Computed values

Ac3TaO7 in Cmcm
functional: r2SCAN+rVV10
CB to CB+1 separation ΔE at the CBM k-point: 0.36 eV
minimum splitting between the top two valence bands near the VBM: 0.00 eV
hole effective mass in the lightest direction: 1.40 mₑ
hole effective mass in the heaviest direction: 6.32 mₑ
energy separation between the VBM and the opposite-spin valence band edge: 0.00 eV
VB1–VB2 splitting at the VBM: 0.23 eV

K₂Na₂Bi₂Si₂O₇(CO₃)₂ in C2
functional: r2SCAN+rVV10
CB to CB+1 separation ΔE at the CBM k-point: 0.43 eV
minimum splitting between the top two valence bands near the VBM: 0.08 eV
hole effective mass in the lightest direction: 1.60 mₑ
energy separation between the VBM and the opposite-spin valence band edge: 0.00 eV
VB1–VB2 splitting at the VBM: 0.08 eV

Cs₂AgYCl₆ in Fm3̄m
functional: r2SCAN+rVV10
CB to CB+1 separation ΔE at the CBM k-point: 0.16 eV
minimum splitting between the top two valence bands near the VBM: 0.00 eV
hole effective mass in the lightest direction: 1.22 mₑ
hole effective mass in the heaviest direction: 1.22 mₑ
energy separation between the VBM and the opposite-spin valence band edge: 0.00 eV
VB1–VB2 splitting at the VBM: 0.00 eV

CaO in Cmcm
functional: r²SCAN
CB to CB+1 separation ΔE at the CBM k-point: 1.74 eV
minimum splitting between the top two valence bands near the VBM: 0.09 eV
hole effective mass in the lightest direction: 0.43 mₑ
hole effective mass in the heaviest direction: 3.67 mₑ
energy separation between the VBM and the opposite-spin valence band edge: 0.00 eV
VB1–VB2 splitting at the VBM: 0.44 eV

pyrite-type GeN2 in Pa-3
functional: r²SCAN
CB to CB+1 separation ΔE at the CBM k-point: 1.46 eV
minimum splitting between the top two valence bands near the VBM: 0.00 eV
hole effective mass in the lightest direction: 0.56 mₑ
hole effective mass in the heaviest direction: 0.56 mₑ
energy separation between the VBM and the opposite-spin valence band edge: 0.00 eV
VB1–VB2 splitting at the VBM: 0.00 eV

CsPrMgTe₃ in Cmcm
functional: r2SCAN+rVV10
CB to CB+1 separation ΔE at the CBM k-point: 0.39 eV
minimum splitting between the top two valence bands near the VBM: 0.00 eV
hole effective mass in the lightest direction: 0.24 mₑ
hole effective mass in the heaviest direction: 4.11 mₑ
energy separation between the VBM and the opposite-spin valence band edge: 0.00 eV
VB1–VB2 splitting at the VBM: 0.10 eV

SiC in P21
functional: r²SCAN
CB to CB+1 separation ΔE at the CBM k-point: 0.55 eV
minimum splitting between the top two valence bands near the VBM: 0.10 eV
hole effective mass in the lightest direction: 0.35 mₑ
hole effective mass in the heaviest direction: 2.81 mₑ
energy separation between the VBM and the opposite-spin valence band edge: 0.00 eV
VB1–VB2 splitting at the VBM: 0.18 eV
lab value: SiC (α, P63mc): hole mass 1 m_e (weighted average)

Ga₂(SeO₄)₃ in R3̄
functional: r2SCAN+rVV10
CB to CB+1 separation ΔE at the CBM k-point: 1.91 eV
minimum splitting between the top two valence bands near the VBM: 0.00 eV
hole effective mass in the lightest direction: 7.01 mₑ
hole effective mass in the heaviest direction: 11.25 mₑ
energy separation between the VBM and the opposite-spin valence band edge: 0.00 eV
VB1–VB2 splitting at the VBM: 0.02 eV

Li₃Zn₂Be₂Al₃S₁₀ in Pna2₁
functional: r²SCAN
CB to CB+1 separation ΔE at the CBM k-point: 0.15 eV
minimum splitting between the top two valence bands near the VBM: 0.00 eV
hole effective mass in the lightest direction: 1.78 mₑ
hole effective mass in the heaviest direction: 2.01 mₑ
energy separation between the VBM and the opposite-spin valence band edge: 0.00 eV
VB1–VB2 splitting at the VBM: 0.03 eV

tetragonal BaO2 in I4/mmm
functional: r²SCAN
CB to CB+1 separation ΔE at the CBM k-point: 2.29 eV
minimum splitting between the top two valence bands near the VBM: 0.00 eV
hole effective mass in the lightest direction: 1.48 mₑ
hole effective mass in the heaviest direction: 5.81 mₑ
energy separation between the VBM and the opposite-spin valence band edge: 0.00 eV
VB1–VB2 splitting at the VBM: 0.00 eV

Be6HgH12 in R-3
functional: r2SCAN+rVV10
CB to CB+1 separation ΔE at the CBM k-point: 1.12 eV
minimum splitting between the top two valence bands near the VBM: 1.75 eV
hole effective mass in the lightest direction: 2.20 mₑ
hole effective mass in the heaviest direction: 3.72 mₑ
energy separation between the VBM and the opposite-spin valence band edge: 0.00 eV
VB1–VB2 splitting at the VBM: 2.23 eV

CaSnF6 in R-3
functional: r²SCAN
CB to CB+1 separation ΔE at the CBM k-point: 4.33 eV
minimum splitting between the top two valence bands near the VBM: 0.00 eV
hole effective mass in the lightest direction: 31.87 mₑ
hole effective mass in the heaviest direction: 32.56 mₑ
energy separation between the VBM and the opposite-spin valence band edge: 0.00 eV
VB1–VB2 splitting at the VBM: 0.07 eV

GaVI₂Cl in Cmcm
functional: r2SCAN+rVV10
CB to CB+1 separation ΔE at the CBM k-point: 0.18 eV
minimum splitting between the top two valence bands near the VBM: 0.00 eV
hole effective mass in the lightest direction: 1.02 mₑ
hole effective mass in the heaviest direction: 2.29 mₑ
energy separation between the VBM and the opposite-spin valence band edge: 1.22 eV
VB1–VB2 splitting at the VBM: 0.12 eV

La6WO12 in R-3
functional: r2SCAN+rVV10
CB to CB+1 separation ΔE at the CBM k-point: 0.21 eV
minimum splitting between the top two valence bands near the VBM: 0.00 eV
hole effective mass in the lightest direction: 4.38 mₑ
hole effective mass in the heaviest direction: 10.77 mₑ
energy separation between the VBM and the opposite-spin valence band edge: 0.00 eV
VB1–VB2 splitting at the VBM: 0.12 eV

ZnBeS₂ in Pna2₁
functional: r²SCAN
CB to CB+1 separation ΔE at the CBM k-point: 0.34 eV
minimum splitting between the top two valence bands near the VBM: 0.00 eV
hole effective mass in the lightest direction: 0.88 mₑ
hole effective mass in the heaviest direction: 1.55 mₑ
energy separation between the VBM and the opposite-spin valence band edge: 0.00 eV
VB1–VB2 splitting at the VBM: 0.01 eV

BeSiN₂ in Pna2₁
functional: r²SCAN
CB to CB+1 separation ΔE at the CBM k-point: 0.46 eV
minimum splitting between the top two valence bands near the VBM: 0.01 eV
hole effective mass in the lightest direction: 0.90 mₑ
hole effective mass in the heaviest direction: 3.07 mₑ
energy separation between the VBM and the opposite-spin valence band edge: 0.00 eV
VB1–VB2 splitting at the VBM: 0.09 eV

SrAu₂SnSe₄ in I222
functional: r²SCAN
CB to CB+1 separation ΔE at the CBM k-point: 1.39 eV
minimum splitting between the top two valence bands near the VBM: 0.92 eV
hole effective mass in the lightest direction: 0.36 mₑ
hole effective mass in the heaviest direction: 2.21 mₑ
energy separation between the VBM and the opposite-spin valence band edge: 0.00 eV
VB1–VB2 splitting at the VBM: 1.02 eV

Cd(OH)Cl in P6₃mc
functional: r2SCAN+rVV10
CB to CB+1 separation ΔE at the CBM k-point: 2.24 eV
minimum splitting between the top two valence bands near the VBM: 0.00 eV
hole effective mass in the lightest direction: 1.84 mₑ
hole effective mass in the heaviest direction: 3.30 mₑ
energy separation between the VBM and the opposite-spin valence band edge: 0.00 eV
VB1–VB2 splitting at the VBM: 0.00 eV

Ga(NH₂)F₂ in Cc
functional: r²SCAN
CB to CB+1 separation ΔE at the CBM k-point: 4.40 eV
minimum splitting between the top two valence bands near the VBM: 0.61 eV
hole effective mass in the lightest direction: 1.15 mₑ
hole effective mass in the heaviest direction: 20.31 mₑ
energy separation between the VBM and the opposite-spin valence band edge: 0.00 eV
VB1–VB2 splitting at the VBM: 0.73 eV

K3Mn2H2F5 in Immm
functional: r2SCAN+rVV10
CB to CB+1 separation ΔE at the CBM k-point: 0.16 eV
minimum splitting between the top two valence bands near the VBM: 0.00 eV
hole effective mass in the lightest direction: 0.63 mₑ
hole effective mass in the heaviest direction: 23.25 mₑ
energy separation between the VBM and the opposite-spin valence band edge: 0.00 eV
VB1–VB2 splitting at the VBM: 0.09 eV

SrCa₂O₃ in C2/m
functional: r²SCAN
CB to CB+1 separation ΔE at the CBM k-point: 2.38 eV
minimum splitting between the top two valence bands near the VBM: 0.00 eV
hole effective mass in the lightest direction: 1.32 mₑ
hole effective mass in the heaviest direction: 1.52 mₑ
energy separation between the VBM and the opposite-spin valence band edge: 0.00 eV
VB1–VB2 splitting at the VBM: 0.01 eV